First-principles data

Crystal	Symmetry	System	Theory	Computed band gap [eV]
Ca2AlGeAs	P21/m	(010) surface, 16.9 Å film	EV93	0.62
PtPd8Sn2	-	slab cut parallel to the (001) plane, about 12 Å thick (on the ordered crystal's own axes), with Cu for the outermost Pd	HSE12s	0.00
LaCuO3	Pbcm	(110) surface, 7.6 Å film	HISS	2.71
Sc3Zr	-	(0001) film, about 8 Å thick	DFT-HSE06	0.00
(010) monoclinic InAl2N3 surface	Cc, No. 9	9.7 Å film	DFT-HSE06	2.55
trigonal TiMo2	P-3m1, No. 164	-	DFT-HSE06	0.00
monoclinic Hf4Zn2In5	P2/m, No. 10	-	DFT-r2SCAN	0.00
(110) cubic ScRhCuAl surface	F-43m, No. 216	10.9 Å film	HISS	0.00